formula, space group, system, functional, remark, result, measured
MoNi5, Cmmm, at 8 GPa, r²SCAN+SOC, -, mean atomic volume 10.9 Å³/atom, -
chalcopyrite ZnGeAs2, -, -, PBEsol, -, theoretical energy gap 0.16 eV, band gap 1.15 eV
La2Rh4NiPdB2, "I4/mmm, no. 139", -, SevenNet-l3i5 (machine-learned potential), -, wavenumber of the lowest-lying optical phonon at the Brillouin zone centre (negative if imaginary) -59.26 cm⁻¹, -
Ti2AgZn, "I4/mmm, no. 139", -, r2SCAN, -, formation energy per atom -0.03 eV atom⁻¹, -
La4Ti3O12, "R-3, no. 148", +1.5% isotropic strain within the (0001) plane, r2SCAN, -, strain energy 5.893 meV per atom; direction-averaged in-plane stress σ_ip (positive for tension) 5.034 GPa, -
NiSiGe, "F-43m, no. 216", in the NiAlGe lattice, LAK, -, net spin moment 0.00 μB/atom, -
Al2C3N6, R-3c, -, r2SCAN, -, formation energy per atom -0.56 eV atom⁻¹, -
ordered MgSn0.5Ge0.5P2, "I-4, no. 82", -, r²SCAN+rVV10, -, directionally averaged hole effective mass (harmonic mean) 0.332 m_e, -
ordered Hf0.5Zr0.5Ni2B2, "Cmmm, no. 65", "[001], [010] shear strain component = +2.4%", r2SCAN, without LO-TO splitting, highest-frequency Γ mode without LO–TO splitting 694 cm⁻¹, -
SrMgOTe, "P6_3mc, no. 186", -, HISS, -, bulk modulus B 49 GPa, -
SrMgCu2, "R3m, no. 160", -, r²SCAN+D3(BJ), -, mean atomic volume 22.6 Å³/atom, -
L12 NiAu3, -, -, HSEsol, doubtful, mean Fermi velocity ⟨v_F⟩ 8.699 10⁵ m/s, -
Zn3STe2, "P-3m1, no. 164", -, r²SCAN+D3(BJ), -, average DOS within approximately ±0.2 eV of the Fermi level 0.303 states/eV per atom, -
ordered Cd0.75Zn0.25Se0.25Te0.75, "Cm, no. 8", -, Stillinger-Weber (force field), -, bulk modulus B 48 GPa, -
Na2Li2CaP2, "R-3m, no. 166", -2.4% uniaxial strain parallel to [1-100], r2SCAN, -, "strain energy 3.190 meV per atom; σ (uniaxial, tension positive) -2.233 GPa", -
BeMg3Te3S, Cm, -, PBEsol, -, "average ε_∞ 5.796; n_avg (long-wavelength limit, mean over directions) 2.408", -